{"compound": "Li2MoAgB4", "space_group": "P-6m2", "method": "r2SCAN+rVV10", "energy above competing phases [meV/atom]": 16, "states at Fermi level [per eV per atom]": 0.24}
{"compound": "PtBaSb", "space_group": "No. 187", "method": "r2SCAN+rVV10", "field gradient Vzz at Sb [10²¹ V/m²]": -14.05, "asymmetry η of the gradient at Sb": 0.00, "frequency of ¹²¹Sb's highest NQR line [MHz]": 55.3}
{"compound": "Ta2O3F4", "space_group": "No. 83", "method": "HSE06", "electronic permittivity": 2.57, "lowest optical vibration at Γ [cm⁻¹]": 38, "highest vibration at Γ, with the longitudinal shift [cm⁻¹]": 1026}
{"compound": "SrTc2P2", "space_group": "I4/mmm", "method": "PBEsol", "density [g/cm³]": 6.48, "states at Fermi level [per eV per atom]": 0.89}
{"compound": "PbPO3F", "space_group": "No. 9", "method": "r2SCAN", "net magnetic moment [μB per atom]": 0.00}
{"compound": "LiNi2P2", "space_group": "I4/mmm", "method": "r2SCAN", "phonon-limited resistivity at 300 K along the best direction in r2SCAN [μΩ cm]": 18.59, "ratio of the highest to the lowest resistivity by direction in r2SCAN": 1.2, "phonon-limited resistivity at 77 K by Ziman's formula [μΩ cm]": 2.74, "rise of the phonon-limited resistivity with temperature at 300 K in r2SCAN [% per K]": 0.385, "Drude lifetime of the electrons at 300 K in r2SCAN [fs]": 11.4, "plasma energy in r2SCAN [eV]": 4.52}
{"compound": "K2TaNbO6", "space_group": "Cm", "method": "r2SCAN", "electronic permittivity": 4.89, "lowest optical vibration at Γ [cm⁻¹]": 80, "highest vibration at Γ, with the longitudinal shift [cm⁻¹]": 837, "lowest polar vibration [cm⁻¹]": 80, "static birefringence": 1.94}
{"compound": "CaMg2P2", "space_group": "P-3m1", "method": "r2SCAN", "mean electron effective mass [electron masses]": 0.43}
{"compound": "Os3HfB", "space_group": "No. 221", "method": "r2SCAN", "density [g/cm³]": 18.09, "cohesive energy [eV/atom]": 7.74, "states at Fermi level [per eV per atom]": 0.391}
{"compound": "AuI", "space_group": "No. 67", "method": "r2SCAN+rVV10", "hole mass in the heaviest direction [mₑ]": 0.69, "holes' distance to the next band at their edge [eV]": 0.74, "electrons' least distance to the next band, among the states near their edge [eV]": 0.00, "holes' least distance to the next band, among the states near their edge [eV]": 0.68, "greatest mass of either carrier in any direction [mₑ]": 1.00, "greater of the two carriers' density-of-states masses [mₑ]": 1.32}
{"compound": "Li2AlSb", "space_group": "F-43m", "system": "wavelength: 250, thickness: 10", "method": "PBEsol, from the optical spectrum", "plasma energy of the free electrons [eV]": 4.86}
{"compound": "V2BiSmO8", "space_group": "No. 119", "method": "PBEsol", "static dielectric constant": 22.1}
{"compound": "CuSe2Cl", "space_group": "I212121", "method": "r2SCAN+rVV10", "field gradient Vzz at Cu [10²¹ V/m²]": 8.93, "asymmetry η of the gradient at Cu": 0.51, "quadrupole resonance frequency of ⁶³Cu [MHz]": 24.75, "quadrupole coupling of ⁶³Cu [MHz]": 47.48}
{"compound": "Ag2LiCs3Te3", "space_group": "No. 156", "method": "r2SCAN+rVV10", "density [g/cm³]": 5.04, "energy above competing phases [meV/atom]": 18, "cohesive energy [eV/atom]": 2.90}
{"compound": "Pb2CaS3", "space_group": "No. 164", "method": "r2SCAN", "volume [Å³ per atom]": 25.6}
{"compound": "Ga2AcLaO6", "space_group": "No. 155", "method": "r2SCAN", "formation energy [eV per atom]": -2.96}
{"compound": "Nb2Hg3O2F8", "space_group": "No. 8", "method": "r2SCAN+rVV10 with independent particles and HSE06's gap, at 589 nm", "birefringence at 589 nm, if that lies below the direct gap": 3.447, "refractive index at 589 nm, if that lies below the direct gap": 3.41}
{"compound": "LaC8", "space_group": "No. 191", "method": "PBEsol, quasi-harmonic to first order", "mean linear thermal expansion at 300 K by PBEsol [10⁻⁶/K]": 2.2, "mean linear thermal expansion from 300 to 1000 K by PBEsol [10⁻⁶/K]": 3.5, "mean Grüneisen parameter at 300 K by PBEsol": 0.55}
{"compound": "Ta2SrCs2O7", "space_group": "No. 15", "method": "r2SCAN", "density [g/cm³]": 5.97, "cohesive energy [eV/atom]": 6.10}
{"compound": "BaSrMg4N4", "space_group": "P-3m1", "system": "temperature: 300", "method": "Boltzmann equation in PET-OMAD (on a structure that the potential relaxed and DFT didn't)", "mean lattice thermal conductivity at 300 K by the Boltzmann equation in a learned potential [W/(m K)]": 5.10, "lattice thermal conductivity in its best direction at 300 K by the Boltzmann equation in a learned potential [W/(m K)]": 6.30, "lattice thermal conductivity in its worst direction at 300 K by the Boltzmann equation in a learned potential [W/(m K)]": 2.60, "ratio of the best direction's lattice thermal conductivity to the worst's at 300 K by the Boltzmann equation in a learned potential": 2.45, "mean lattice thermal conductivity with one isotope of each element at 300 K by the Boltzmann equation in a learned potential [W/(m K)]": 5.10, "mean width of the phonons, as a share of their frequency, at 300 K by the Boltzmann equation in a learned potential [%]": 2.3}
{"compound": "AlNaSeS", "space_group": "No. 9", "method": "r2SCAN+rVV10", "density [g/cm³]": 2.81, "energy above competing phases [meV/atom]": 2, "cohesive energy [eV/atom]": 3.97}
{"compound": "La2GeMoO8", "space_group": "I-4", "method": "r2SCAN", "net magnetic moment [μB per atom]": 0.00}
{"compound": "Pb2RaF6", "space_group": "No. 139", "method": "r2SCAN+rVV10", "density [g/cm³]": 7.57, "energy above competing phases [meV/atom]": 25, "cohesive energy [eV/atom]": 4.54}
{"compound": "SrSmO4B", "space_group": "No. 155", "method": "PBEsol", "remark": "4f moments left out", "net magnetic moment [μB per atom]": 0.00}
{"compound": "PbPd", "space_group": "No. 221", "system": "wavelength: 633, thickness: 10", "method": "PBEsol", "least plasma energy over polarisations [eV]": 7.22, "ratio of the second-greatest to the greatest of the three principal plasma energies": 1, "reflectance at 633 nm [%]": 70, "plasmonic quality −ε1/ε2 at 633 nm": 0.96, "lightness L*": 83, "redness a*": 3}
{"compound": "TaO2(ClO2)", "space_group": "Pc", "method": "r2SCAN+rVV10", "density [g/cm³]": 5.41, "energy above competing phases [meV/atom]": 241, "cohesive energy [eV/atom]": 5.14}
{"compound": "CuNa2P", "space_group": "No. 63", "system": "temperature: 300", "method": "Boltzmann equation in PET-MAD (on a structure that the potential relaxed and DFT didn't)", "free path beyond which half of the heat is carried at 300 K by the Boltzmann equation in a learned potential [nm]": 9.8}
{"compound": "GaCuZr", "space_group": "No. 187", "method": "r2SCAN", "formation energy [eV per atom]": -0.50}
{"compound": "BaZnGe3", "space_group": "I-4m2", "system": "wavelength: 800, thickness: 10", "method": "PBEsol", "least plasma energy over polarisations [eV]": 3.63, "reflectance at 800 nm [%]": 62, "plasmonic quality −ε1/ε2 at 800 nm": 0.04, "lightness L*": 82, "redness a*": 1, "yellowness b*": -1}
{"compound": "Cd2CaP2", "space_group": "No. 164", "method": "r2SCAN", "formation energy [eV per atom]": -0.72}
{"compound": "NaGe2H2(OH)", "space_group": "R-3m", "method": "r2SCAN+rVV10", "net magnetic moment [μB per atom]": 0.00}
{"compound": "Ga2Ca3Ge", "space_group": "No. 63", "method": "r2SCAN+rVV10", "volume [Å³ per atom]": 25.4}